Simulation summary

Crystal, Case, Method, Remark, "Core-level Al 2p3/2 binding energy (from the vacuum level of the adsorbate-free surface, calibrated to one measured line) [eV]"
OH-terminated amorphous Al2O3 (7.2 OH nm⁻²), "surface Al atom (bonded to 5 O, and to O of the adsorbate; 2.0 Å below the adsorbate-free surface's top heavy atom) beside intact adsorbed HCHO, coverage 0.90 per nm²", HSE06 ΔSCF on r2SCAN+rVV10 geometries, "one small patch, and a learned potential made the glass; the surface is metastable, as it has a lower form; its calibration, in a metal, may not carry over; at best metastable, as a reacted form is lower", 79.91